First-principles data

| Formula | Case | Method | Remark | Result |
|---|---|---|---|---|
| *CH3N(CH2)NH2 → *CH3N(CH)NH2 + *H over W(110) | - | rev-vdW-DF2 | this method missed its lab check | intrinsic activation energy of the surface step, from the adsorbed reactant 0.46 eV |
| atomic Cl adsorbed on Hf/N-terminated HfN(100) | - | detailed balance with unit sticking on optB88-vdW//rev-vdW-DF2 | the same calculation in rev-vdW-DF2 missed its lab check on binding energies; the program warned about an electronic state | log10 of the desorption rate constant in s⁻¹ at 200 °C -37.0; log10 of the desorption rate constant in s⁻¹ at 300 °C -28.2; log10 of the desorption rate constant in s⁻¹ at 400 °C -21.9 |
| organosilicate glass (SiCOH) with CH3/Si = 2/3 (Si27C18O45H54 model) | one HCl molecule, at one cell's bottleneck, centred 1.39 Å from the nearest atom of the undisturbed glass, closest contact H to O 1.99 Å, at the transition state | r2SCAN+rVV10 | the glass is a bond-switching model | ω_harm of the guest (highest mode, fixed host) 2660 cm^-1; 2nd highest harmonic frequency of the guest (host atoms fixed) 520 cm^-1; 3rd highest harmonic vibrational wavenumber of the guest in the rigid glass 460 cm^-1; 4th highest harmonic frequency from the guest-only partial Hessian 150 cm^-1; 5th highest harmonic frequency from the guest-only partial Hessian 120 cm^-1 |
| Hf0.5Zr0.5O2 with the monoclinic P21/c structure, Y acceptors on 6.25% of the cation sublattice, O-site vacancies (1.56%) providing charge compensation | clamped to the polar phase's (111) plane at 0% biaxial strain, in its own lowest orientation, one quasi-random Hf15Zr15Y2O63 cell | r2SCAN+rVV10 | the monoclinic phase is strongly distorted | Q_Bader(Y), mean 2.26 e; Q_Bader(Hf), mean 2.73 e; Q_Bader(Zr), mean 2.69 e; Q_Bader(O), mean -1.36 e |
| SnO2 (P42/mnm) with Hf on 4.17% of the Sn sites (1.1×10²¹ cm⁻³) | periodic array of neutral dopants, at the undoped r2SCAN lattice, no spin-orbit coupling | TASK on r2SCAN geometries | not checked against measurements | M_rms·V_cell for dopant scattering of electrons (q = 0.65 Å⁻¹, states 1.50 eV from Ec) 68 eV Å³ |
| Rh(CO)/RhSi(011) (MnP-type, Si-terminated, axes b < a < c) | - | rev-vdW-DF2 | - | net QTAIM charge on the adsorbate -0.46 e; work-function difference between the surface with and without the adsorbate, one adsorbate per 1.58 nm² 0.09 eV; highest harmonic wavenumber of the adsorbate 1969 cm^-1 |
| bare NiAl(110) | O atom (bonded to C; O-C 1.14 Å; one of 2 alike) of intact adsorbed Ni(CO)4, coverage 1.08 per nm² | RPBE ΔSCF on r2SCAN+rVV10 geometries | its lab check passed, but had no case like this; partly dissociated, with a bond stretched by over 18%; at best metastable, as a reacted form is lower | O 1s BE (vs. EF, one-point calibration to experiment) 533.02 eV |
| ferroelectric orthorhombic HfO2 | vacancy–vacancy complex (v(O)–v(Hf)), charge -3, spin 1/2, on the O site with 3 Hf at a mean 2.10 Å, about C1 symmetry, nucleus: Hf with 6 O at 2.02 to 2.24 Å, with the most spin | PBEsol on HSE06 geometries | the electron may be partly the host's own | net spin within the atom's Voronoi cell 0.304 electrons |
| the gas-phase dissociative ionization e⁻ + Nb(OH)2 → Nb(OH)⁺ + OH + 2 e⁻ | - | B2GP-PLYP-D3(BJ)//ωB97X-D3(BJ) | not checked against measurements | thermochemical threshold Eth(0 K) 12.10 eV |
| isolated neutral Li–Si atom pair | lowest electronic state found, the interaction energy over the bare nuclei's repulsion | scalar-relativistic r2SCAN | not checked against measurements | screening function φ(0.05 Å) 0.719; screening function φ(0.07 Å) 0.645; screening function φ(0.1 Å) 0.552; screening function φ(0.125 Å) 0.486; screening function φ(0.15 Å) 0.431; screening function φ(0.2 Å) 0.346 |
| isolated neutral Na–Kr atom pair | lowest electronic state found, relative to the separate atoms | scalar-relativistic LDA | not checked against measurements | energy relative to the separated atoms at R = 1.8 Å 4.407 eV; energy relative to the separated atoms at R = 2 Å 2.058 eV; energy relative to the separated atoms at R = 2.2 Å 0.952 eV; energy relative to the separated atoms at R = 2.4 Å 0.435 eV; energy relative to the separated atoms at R = 2.6 Å 0.193 eV; energy relative to the separated atoms at R = 2.8 Å 0.076 eV |
| clean Si0.25Ge0.75(001)-2×1 | band of the Si-Si stretch of SiH2 bonded to two Si (mixed with the Si-Si stretch of SiH3 bonded to Si; motion of the slab's own bonds; one mode per cell) at the reacting site after the step Si2H6(g) → Si2H5* + H* (at the two atoms of one dimer (bare Si and bare Si)), 2.5 nm² cell | rev-vdW-DF2 | not checked against measurements; the product may have lower forms | IR intensity per cell from the dynamic dipole normal to the surface 0.4 km/mol |